* L12 TaIr$_{3}$ (space group Pm$\bar{3}$m): RPBE (remark: not checked against measurements) G/A (ballistic) across (001) 0.567 ×10¹⁵ S/m², G/A (ballistic) across (110) 0.538 ×10¹⁵ S/m², G/A (ballistic) across (111) 0.550 ×10¹⁵ S/m², average Sharvin conductance per unit area over all plane orientations 0.552 ×10¹⁵ S/m²
* gas-phase reaction Al(CH3CH(CH2)CH3)2Cl → AlH(CH3CH(CH2)CH3)Cl + CH3C(CH2)CH3: RPBE//PBE0-D3(BJ) (remark: the same calculation in ωB97M-V missed its lab check on main-group barriers) ΔH‡(298 K), single step 100.4 kJ/mol
* Mo (space group Im$\bar{3}$m), freestanding 2.9-nm-thick (110)-oriented thin film, 13 atomic layers thick, top surface covered by an ordered nitrogen overlayer at 7.1 atoms nm⁻²: DFT-r2SCAN N(E$_{F}$) per atom of the conductor 0.571 states/(eV atom)
* intermediate in the gas-phase ligand-exchange reaction SiCl$_{4}$ + AlH$_{3}$ → SiHCl$_{3}$ + AlH$_{2}$Cl, spin singlet, original and newly formed bonds coexisting: ωB97X-D3(BJ) S$_{rel}$ (298 K, 1 bar, separated reactants as zero) -131.6 J/(mol K), silicon–aluminum interatomic distance for the additional bond joining the reactants 2.87 angstrom, Si-Al Mayer bond order (extra bond between the reactants) 0.17, sum of Hirshfeld charges on the atoms of the first reactant 0.00 e
* SiC (space group P6$_{3}$mc), (0001) double Shockley stacking fault (5,1), 6H polytype, Zhdanov notation read towards the Si face, fault repeat distance 45 Å: HSE06 on r²SCAN geometries calculated energy gap E$_{g}$ of the pristine crystal (no fault) 2.913 eV
* the reaction acac* + H2O* → Hacac* + OH* on Ni(111), Hacac: acetylacetone (enol), acac: acetylacetonate: RPBE//rev-vdW-DF2 (remark: not checked against measurements) energy of reaction with all species adsorbed separately 0.11 eV
* unimolecular decomposition of LaBr$_{2}$(g) to LaBr(g) and Br(g): ωB97M-V//ωB97X-D3(BJ) (remark: not checked against measurements; a ground state's spin is unsure; spin-contaminated) dissociation energy at 0 K 4.46 eV
* aqueous-phase hydrolysis of the Ge-O linkage by water in the GeCl$_{3}$-OGeH$_{3}$ cluster representing GeO$_{2}$, extra explicit H2O: 3, medium: pure water, mechanism: associative: PBE0-D3(BJ)/SMD//B3LYP-D4 (remark: this method missed its lab check) G$_{rel}$ of the reactant complex (RC) at 25 °C, with the infinitely separated reactants set to zero 26.2 kJ/mol, relative free energy ΔG of the adduct IM1 at 25 °C (separated reactants taken as zero) 23.6 kJ/mol, Gibbs energy ΔG of transition state 2 (transfer of hydrogen) relative to the infinitely separated reactants at 25 °C 29.4 kJ/mol, ΔG(separated reactants → adduct Int2) at 25 °C 24.5 kJ/mol, free energy of adduct intermediate IM3 with respect to the isolated reactants at 25 °C 27.1 kJ/mol, Gibbs energy ΔG of the post-reactive complex relative to the reactants at infinite separation (25 °C) 20.4 kJ/mol
* gaseous Ti(OMe)3, name: trimethoxotitanium: ωB97X-D3(BJ) q$_{Hirshfeld}$(Ti) 0.59 e, net Hirshfeld charge per methoxo group -0.20 e, Hirshfeld atomic spin population of titanium 0.98, Hirshfeld spin population on each methoxy ligand 0.01
* clean GaAs(110), surface As atom (bonded to 3 Ga, and to Hf of the adsorbate; 0.3 Å below the adsorbate-free surface's top heavy atom) beside the adsorbed product of the step HfCl4 → HfCl3* + Cl*, adsorption density 0.74 nm⁻²: r²SCAN ΔSCF on r²SCAN+rVV10 geometries (remark: its lab check passed, but had no case like this; its calibration, in a metal, may not carry over; the product may have lower forms) As 3d5/2 XPS binding energy referred to the vacuum level of the surface before adsorption and calibrated to a single measured peak 45.91 eV
* adsorbate-free α-Al$_{2}$O$_{3}$(0001), ordered monolayer of the sulfonic acid C12H26O3S (R-SO3H → RSO3* + H*, R = dodecyl, H* on a surface anion), molecular coverage 5.11 nm⁻², 1 per periodic cell: optB88-vdW on rev-vdW-DF2 geometries (remark: this kind of calculation missed its lab check; such changes were mostly too negative) ΔWF upon coating (vacuum-level offset, band bending not included) -2.05 eV
* Hf$_{0.5}$Zr$_{0.5}$O$_{2}$:Lu (Pca2₁, 6.25% cation-site substitution, 1.56% of O sites vacant for charge balance), (001) thin film under 0% biaxial strain, one quasirandom Hf$_{15}$Zr$_{15}$Lu$_{2}$O$_{63}$ supercell: DFT-r2SCAN (remark: not checked against measurements) lattice constant a 5.272 angstrom, lattice parameter b 5.062 angstrom, unit-cell dimension along the c axis 5.101 angstrom